Simulation summary

With DFT-PBEsol, we obtain for C1 Ta4 (I41/amd) a lowest optical phonon at the zone centre (negative if imaginary) of 29.42 cm⁻¹.
With DFT-PBEsol, we obtain for Ge1 Ru1 Ti1 (P-62m) a density of states within about 0.2 eV of the Fermi level of 0.641 states/eV per atom, a shear modulus (Hill average) of 83.45 GPa, a Young's modulus (Hill average) of 220.2 GPa, an elastic constant C11 of 331.8 GPa, an elastic constant C12 of 150.3 GPa and an elastic constant C13 of 157.4 GPa.
With r2SCAN50, we obtain for Ga5 In1 P1 Sb5 (Pmm2) (remark: doubtful) a theoretical band gap of 2.53 eV.
With PET-MAD-S 1.6 (machine-learned potential), we obtain for Ag2B (Immm) a formation energy of 0.84 eV/atom.
With PBEsol+DMFT, we obtain for Pd7In (I4/mmm) (+1% uniaxial strain along [100]) a largest lasting moment of a d shell in the paramagnet of 0.088 μB, a largest instantaneous moment of a d shell of 0.705 μB and a mass enhancement of the quasiparticles of 1.161.
Calculations on Al1 Mg3 N3 (P4/mmm) with hybrid DFT (HSE06) yield a formation energy of -0.51 eV/atom.
With DFT-PBEsol, we obtain for Pb4 S2 Se1 Te1 (Cm) a lattice constant a of 14.30 Å, a lattice constant b of 4.303 Å, a lattice constant c of 7.427 Å, a density of 8.110 g/cm³, a mean distance to the nearest neighbour of 3.000 Å and a β of the conventional cell of 99.79 °.
With DFT (r2SCAN), we obtain for Al2 Ga2 In1 P5 (I-4m2) a density of 3.592 g/cm³, a mean distance to the nearest neighbour of 2.389 Å, a lattice constant a of 3.923 Å, a lattice constant c of 27.83 Å and a mean distance from the P site to its 4 nearest neighbours of 2.406 Å.
Calculations on Nb1 V4 Zr1 (F-43m) with optB88-vdW yield a density of states within about 0.2 eV of the Fermi level of 1.718 states/eV per atom.
Calculations on HfTiMnRh (P4mm) with DFT (r2SCAN) yield a density of states within about 0.2 eV of the Fermi level of 0.226 states/eV per atom and a mean Fermi velocity of 3.951 10⁵ m/s.
With DFT-PBEsol, we obtain for H2 N1 Na1 (Pmmn) a lowest optical phonon at the zone centre (negative if imaginary) of -115.4 cm⁻¹, a mean electronic relative permittivity of 3.007 and a long-wavelength refractive index (mean over directions) of 1.734.
Calculations on Mg2Al2Te4Se (P-3m1) with ωB97X yield a theoretical band gap of 5.79 eV.